Simulation summary

At the r²SCAN+rVV10, for the best-conducting or the mean polarisation level, 1T-TaS2 (space group P-3m1) shows a photon energy for an interband contribution of 1 to the imaginary permittivity (light polarized along the best-conducting direction or polarization-averaged) of 0.68 eV and an energy ħω_pl of the lowest plasma resonance (highest-conductivity or mean polarisation) of 21.71 eV.

At the r²SCAN, for the best-conducting or the mean polarisation level, CaGaN (space group P4/nmm, tetragonal) shows a photon energy for an interband contribution of 1 to the imaginary permittivity (light polarized along the best-conducting direction or polarization-averaged) of 0.52 eV.

At the r²SCAN, for the best-conducting or the mean polarisation level, LiMgPt (space group F-43m) shows a photon energy for an interband contribution of 1 to the imaginary permittivity (light polarized along the best-conducting direction or polarization-averaged) of 0.48 eV and an energy ħω_pl of the lowest plasma resonance (highest-conductivity or mean polarisation) of 7.92 eV.

According to r²SCAN, for the best-conducting or the mean polarisation, KGaAs (space group P4/nmm, tetragonal) has a photon energy for an interband contribution of 1 to the imaginary permittivity (light polarized along the best-conducting direction or polarization-averaged) of 0.67 eV and an energy ħω_pl of the lowest plasma resonance (highest-conductivity or mean polarisation) of 11.58 eV.

At the r²SCAN+rVV10, for the best-conducting or the mean polarisation level, Be3Ti2N4 (space group P-6m2, hexagonal) shows a photon energy for an interband contribution of 1 to the imaginary permittivity (light polarized along the best-conducting direction or polarization-averaged) of 0.76 eV and an energy ħω_pl of the lowest plasma resonance (highest-conductivity or mean polarisation) of 0.72 eV.

At the r²SCAN+rVV10, for the best-conducting or the mean polarisation level, KCo2Se2 (space group I4/mmm) shows a photon energy for an interband contribution of 1 to the imaginary permittivity (light polarized along the best-conducting direction or polarization-averaged) of 0.67 eV and an energy ħω_pl of the lowest plasma resonance (highest-conductivity or mean polarisation) of 14.43 eV.

According to r²SCAN, for the best-conducting or the mean polarisation, Li2H (space group R-3m, rhombohedral) has a photon energy for an interband contribution of 1 to the imaginary permittivity (light polarized along the best-conducting direction or polarization-averaged) of 3.03 eV and an energy ħω_pl of the lowest plasma resonance (highest-conductivity or mean polarisation) of 2.67 eV.

At the r²SCAN, for the best-conducting or the mean polarisation level, Lu2YS4 (space group Cmmm) shows a photon energy for an interband contribution of 1 to the imaginary permittivity (light polarized along the best-conducting direction or polarization-averaged) of 3.23 eV and an energy ħω_pl of the lowest plasma resonance (highest-conductivity or mean polarisation) of 1.66 eV.

According to r²SCAN, for the best-conducting or the mean polarisation, CaPdAs (space group P-6m2, hexagonal) has a photon energy for an interband contribution of 1 to the imaginary permittivity (light polarized along the best-conducting direction or polarization-averaged) of 0.59 eV and an energy ħω_pl of the lowest plasma resonance (highest-conductivity or mean polarisation) of 1.73 eV.

At the r²SCAN+rVV10, for the best-conducting or the mean polarisation level, Cs2PdCl5 (space group P4/mmm, tetragonal) shows a photon energy for an interband contribution of 1 to the imaginary permittivity (light polarized along the best-conducting direction or polarization-averaged) of 2.46 eV.

According to r²SCAN+rVV10, for the best-conducting or the mean polarisation, Ag3O (space group P-31m, trigonal) has a photon energy for an interband contribution of 1 to the imaginary permittivity (light polarized along the best-conducting direction or polarization-averaged) of 0.34 eV.

According to r²SCAN+rVV10, for the best-conducting or the mean polarisation, TaNBr (space group Pmmn, orthorhombic) has a photon energy for an interband contribution of 1 to the imaginary permittivity (light polarized along the best-conducting direction or polarization-averaged) of 0.43 eV and an energy ħω_pl of the lowest plasma resonance (highest-conductivity or mean polarisation) of 2.82 eV.

According to r²SCAN+rVV10, for the best-conducting or the mean polarisation, Sc2PCl2 (space group R-3m, rhombohedral) has a photon energy for an interband contribution of 1 to the imaginary permittivity (light polarized along the best-conducting direction or polarization-averaged) of 1.68 eV and an energy ħω_pl of the lowest plasma resonance (highest-conductivity or mean polarisation) of 1.52 eV.

At the r²SCAN+rVV10, for the best-conducting or the mean polarisation level, K2Ag2BH4 (space group R3m) shows a photon energy for an interband contribution of 1 to the imaginary permittivity (light polarized along the best-conducting direction or polarization-averaged) of 1.31 eV and an energy ħω_pl of the lowest plasma resonance (highest-conductivity or mean polarisation) of 1.17 eV.

According to r²SCAN, for the best-conducting or the mean polarisation, SrGaSn (space group P3m1) has a photon energy for an interband contribution of 1 to the imaginary permittivity (light polarized along the best-conducting direction or polarization-averaged) of 0.62 eV and an energy ħω_pl of the lowest plasma resonance (highest-conductivity or mean polarisation) of 11.87 eV.

At the r²SCAN, for the best-conducting or the mean polarisation level, CaSiB5 (space group P4mm, tetragonal) shows a photon energy for an interband contribution of 1 to the imaginary permittivity (light polarized along the best-conducting direction or polarization-averaged) of 2.12 eV and an energy ħω_pl of the lowest plasma resonance (highest-conductivity or mean polarisation) of 2.00 eV.